Calculations on a Zn atom (bonded to 4 O; 3.54 Å from the defect) at an O vacancy holding one H (charge +1; as H on metal; the missing O was bonded to 2 In and 1 Zn; nearest metals In at 2.0 Å, Zn at 2.1 Å, In at 2.2 Å, In at 3.1 Å and Zn at 3.7 Å) in amorphous In-Zn oxide (In:Zn = 1:1) with HSE06 on r²SCAN geometries (remark: such values missed their lab check; a learned potential made the glass) yield a quadrupole coupling C_Q of ⁶⁷Zn of 18.7 MHz.

With LAK on r²SCAN geometries, we obtain for a Zn atom (bonded to 4 O; 3.42 Å from the defect) at interstitial H (charge -1; as a hydroxyl; nearest metals Zn at 2.3 Å, Zn at 2.4 Å, Zn at 2.5 Å, Zn at 2.7 Å and Zn at 2.9 Å) in a-InZnO (In:Zn = 1:3) (remark: such values missed their lab check; a learned potential made the glass; it may ionize in a larger cell; metals trap two of the electrons, and in HSE06 such forms are almost never as stable as charge +1; includes a lasting rearrangement of the glass) a quadrupole coupling C_Q of ⁶⁷Zn of 35.8 MHz.

Calculations on a Zn atom (bonded to 4 O at 1.92 to 2.29 Å) in amorphous In-Ga-Zn oxide (In:Ga:Zn = 1:4:1) (defect-free, quenched sample 1) with r2SCAN meta-GGA (remark: such values missed their lab check; a learned potential made the glass) yield a quadrupole coupling C_Q of ⁶⁷Zn of 33.3 MHz and a field-gradient asymmetry η of 0.68.

With r2SCAN meta-GGA, we obtain for a Zn atom (bonded to 4 O at 1.92 to 2.01 Å) in amorphous In-Ga-Zn oxide (In:Ga:Zn = 1:3:6) (defect-free, quenched sample 4) (remark: such values missed their lab check; a learned potential made the glass) a quadrupole coupling C_Q of ⁶⁷Zn of -16.3 MHz and a field-gradient asymmetry η of 0.52.